Q: What does DFT (PBE) give for monoclinic MoZrSi4 [P2]?
A: The shortest Zr–neighbor distance in the first coordination shell is 2.645 angstrom and the distance from Zr to its farthest first-shell neighbor is 3.333 angstrom.

Task: estimate the r²SCAN+D3(BJ) result for monoclinic TaZr2HfSe8 [C2/m].
Answer: shortest Zr–neighbor distance in the first coordination shell 2.669 angstrom and distance from Zr to its farthest first-shell neighbor 2.675 angstrom

Q: What does DFT (PBEsol) give for monoclinic Ti3ZrO8 [Pm]?
A: The shortest Zr–neighbor distance in the first coordination shell is 1.930 angstrom and the distance from Zr to its farthest first-shell neighbor is 2.138 angstrom.

Q: What does DFT (r2SCAN) give for monoclinic SnZrGe4Si2O16 [Cm]?
A: The shortest Zr–neighbor distance in the first coordination shell is 2.015 angstrom and the distance from Zr to its farthest first-shell neighbor is 2.110 angstrom.

Q: What does DFT (r2SCAN) give for monoclinic Sn2ZrHfS8 [C2/m]?
A: The shortest Zr–neighbor distance in the first coordination shell is 2.568 angstrom and the distance from Zr to its farthest first-shell neighbor is 2.620 angstrom.

Q: What does DFT (PBE) give for monoclinic Zr3Hf3N4 [C2/m]?
A: The shortest Zr–neighbor distance in the first coordination shell is 2.283 angstrom and the distance from Zr to its farthest first-shell neighbor is 2.295 angstrom.

Q: What does DFT (PBE) give for monoclinic ZrCS [C2/m]?
A: The shortest Zr–neighbor distance in the first coordination shell is 2.303 angstrom and the distance from Zr to its farthest first-shell neighbor is 2.727 angstrom.

Task: estimate the DFT (r2SCAN) result for monoclinic ZrHf2GeO8 [P2/m].
Answer: shortest Zr–neighbor distance in the first coordination shell 2.080 angstrom and distance from Zr to its farthest first-shell neighbor 2.119 angstrom

Q: What does DFT (r2SCAN) give for Hf2ZrTiN4 [C2/m]?
A: The shortest Zr–neighbor distance in the first coordination shell is 2.264 angstrom and the distance from Zr to its farthest first-shell neighbor is 2.273 angstrom.

Q: What does PBE+D3(BJ) give for ZrTiSe4 [P2/m]?
A: The shortest Zr–neighbor distance in the first coordination shell is 2.661 angstrom and the distance from Zr to its farthest first-shell neighbor is 2.664 angstrom.

Task: estimate the DFT (PBE) result for Zr2NiP [P21/m].
Answer: shortest Zr–neighbor distance in the first coordination shell 2.674 angstrom and distance from Zr to its farthest first-shell neighbor 2.881 angstrom

Q: What does DFT (PBEsol) give for monoclinic Al2ZnNiZr2 [C2/m]?
A: The shortest Zr–neighbor distance in the first coordination shell is 2.818 angstrom and the distance from Zr to its farthest first-shell neighbor is 3.381 angstrom.

Task: estimate the DFT (PBEsol) result for monoclinic Cr3Zr4N7 [C2/m].
Answer: shortest Zr–neighbor distance in the first coordination shell 2.158 angstrom and distance from Zr to its farthest first-shell neighbor 2.303 angstrom

Task: estimate the DFT (PBEsol) result for monoclinic WZrBi2O8 [C2].
Answer: shortest Zr–neighbor distance in the first coordination shell 2.002 angstrom and distance from Zr to its farthest first-shell neighbor 2.275 angstrom

Task: estimate the DFT (PBE) result for monoclinic ZrCu [Cm].
Answer: shortest Zr–neighbor distance in the first coordination shell 2.725 angstrom and distance from Zr to its farthest first-shell neighbor 3.378 angstrom